First-principles data

1. Zr6Al2P (P-62m): r²SCAN shortest Zr–P bond length 2.67 Å, shortest Zr–Al bond length 2.87 Å